Simulation summary

| Formula | Space group | Case | Functional | Remark | Result |
|---|---|---|---|---|---|
| orthorhombic Sr2Rh5B4 | No. 69 | structure optimized with r2SCAN, axes chosen so that c > b > a | r2SCAN+SOC | - | product ρλ of resistivity and mean free path (constant mean free path, along a) 18.0 ×10⁻¹⁶ Ω m²; product ρλ of resistivity and mean free path (constant mean free path, along b) 20.8 ×10⁻¹⁶ Ω m²; product ρλ of resistivity and mean free path (constant mean free path, along c) 20.0 ×10⁻¹⁶ Ω m²; product ρλ of resistivity and mean free path (constant mean free path, from the conductivity's mean over directions) 19.5 ×10⁻¹⁶ Ω m² |
| amorphous InGaZnO4 of low density (4.75 g/cm³) | - | O atom (bonded to 2 Ga and 1 Zn at 1.82 to 2.01 Å) (the lower in coupling of 2 such), defect-free, quenched sample 2 | r2SCAN with semicore states | such values missed their lab check; a learned potential made the glass | quadrupole coupling C_Q of ¹⁷O 4.22 MHz |
| gaseous Sc(NCO)3⁺ | - | doublet, cation of: tris(isocyanato)scandium | ωB97X-D3(BJ) | - | zero-point energy 1.061 eV |
| (201) surface of antipolar orthorhombic (Pbca) HfO2 | - | long axis a, bare, lowest termination found | r2SCAN+rVV10 | not checked against measurements | surface energy 1.99 J/m² |
| decomposition of surface-bound MoCl5 to surface-bound MoCl4 and Cl on Mo(110) with 3.6 coadsorbed C2H5 per nm² | - | slab cell with a surface area of 1.12 nm² | optB88-vdW//rev-vdW-DF2 | the same calculation in rev-vdW-DF2 missed its lab check on clean surfaces' barriers; the layer rearranges into a higher form than its reference, and a lower one may exist; it may split as it lands; only an estimate, as no saddle converged; further bonds break past the saddle | activation barrier from the adsorbed reactant 0.23 eV |
| diamond cubic Si | Fd-3m | interstitial Ta, charge -1, atom: Si with 4 Si at 2.34 to 2.42 Å and 1 Ta at 2.77 Å, 2.8 Å from the defect | r2SCAN ΔSCF | such values missed their lab check; one k-point can split like atoms by about 0.3 eV; the frozen core may make Si's shifts 10 to 20% too large | core-level Si 2p binding-energy shift (relative to the perfect crystal) -0.34 eV; initial-state part of the Si 2p shift (relative to the perfect crystal) -0.21 eV; final-state (screening) part of the Si 2p shift (relative to the perfect crystal) -0.13 eV |
| non-crystalline SiO2 | - | reaction Si-O + HBr → Si-Br + H-O of one molecule with one Si-O bond, attack on the Si of an SiO4 unit at one 1.63 Å bond chosen for a low saddle point, leaving O shared by 2 Si with a bridging angle of 122° | rev-vdW-DF2 on r2SCAN+rVV10 geometries | barely checked against measurements; a learned potential made the glass; probably about 0.2 eV too low, to judge by coupled cluster on molecules | transition-state energy (relative to the free gas and the empty glass) 0.67 eV; activation barrier (from the molecule's lowest state beside the bond) 1.17 eV |
| an extra H atom in amorphous Ti37Al27C36 | - | mean over cells, without zero-point energy | PBEsol on rescaled r2SCAN geometries | not checked against measurements; for H in metallic glasses such barriers are mostly above the measured ones; a learned potential made the glass | activation energy of permeation (per atom, from H2 gas) 0.39 eV; activation energy of diffusion 0.94 eV |
| amorphous mixed oxide of indium, gallium and zinc in the atomic proportions 5:1:6 | - | H atom (neighbours Ga at 1.78 Å (which has 4 O); nearest O at 1.94 and 2.50 Å) at interstitial H (charge 0; as H on metal; nearest metals Ga at 1.8 Å, Zn at 2.6 Å, Zn at 2.7 Å, Ga at 2.7 Å and In at 3.1 Å) | LAK on r2SCAN geometries | a learned potential made the glass; this form is never the stable one in HSE06 | net s spin on the atom (in its PAW sphere) 0.233 electrons |
| amorphous mixed oxide of indium, gallium and zinc in the atomic proportions 3:2:1 | - | In atom (neighbours O at 2.14, 2.14, 2.19, 2.20 and 2.31 Å; H at 1.86 Å; nearest metal Ga at 3.01 Å; 1.86 Å from the defect) at an O vacancy holding one H (charge +1; as H on metal; the missing O was bonded to 3 In and 1 Ga; nearest metals Ga at 2.1 Å, In at 2.2 Å, In at 2.3 Å, In at 2.6 Å and Zn at 3.6 Å) | LAK ΔSCF on r2SCAN geometries | not checked against measurements; a learned potential made the glass; without the cell's charged background, about 0.2 eV higher per unit of positive charge | core-level In 3d binding-energy shift (relative to its element's mean in the defect-free film) -0.02 eV |
| elementary step CH3CO* + * → CH3C* + O* on Ru(10-15) | - | - | r2SCAN+rVV10//rev-vdW-DF2 | the same calculation in rev-vdW-DF2 missed its lab check | activation barrier from the adsorbed reactant 0.55 eV |
| γ-InSe | No. 160 | Sb-on-Se substitution, Wyckoff 3a site, 3-fold coordinated by In, mean neighbour distance 2.65 Å | r2SCAN+rVV10 with HSE06 band edges | this method missed its lab check | highest stable charge 0.00 e; lowest stable charge -1 e |
| TiO2 | P42/mnm | slip by [001] on (010), between atomic planes 0.90 Å apart | DFT-r2SCAN | not checked against measurements; the crystal is soft or unstable, so it depends on the cell's height | unstable stacking fault energy (relaxed only along the normal) 1888 mJ/m²; fraction of the slip at the energy's maximum (relaxed only along the normal) 0.5; greatest restoring stress (relaxed only along the normal) 20.37 GPa |
| β-Si3N4(0001) termination carrying 6.0 NH2 + 6.0 NH per nm² | - | N atom (in C4H14HfN3; bonded to 2 C and Hf; one of 2 alike) of the adsorbed product of the step N-Hf(NMe2)3* + NH3 → N-Hf(NH2)(NMe2)2* + HNMe2 (earlier: Hf(NMe2)4 binds at N-H and loses NMe2 as HNMe2), at a coverage of 0.67/nm² | PBEsol ΔSCF on r2SCAN+rVV10 geometries | not checked against measurements; the product may have lower forms | core-level N 1s binding-energy shift (relative to N bonded to 2 C and Hf in gaseous Hf(NMe2)4) -1.78 eV |
| t-ZrO2 | - | B-on-Zr substitution | DFT-HSE06 | - | distance from the B atom to its nearest neighbour, O (charge +3) 1.38 Å; displacement of the B atom from the lattice site (charge +3) 1.20 Å; distance from the B atom to its nearest neighbour, O (charge -1) 1.35 Å; displacement of the B atom from the lattice site (charge -1) 1.36 Å |
| wurtzite-structure AlN containing 12.5 at.% beryllium and 12.5 at.% tin relative to total cations | - | no applied stress, one SQS realization with cell contents Al36Be6Sn6N48 | DFT-HSE06 | the same calculation in r2SCAN+rVV10 missed its lab check | electromechanical coupling kt² 7.0 % |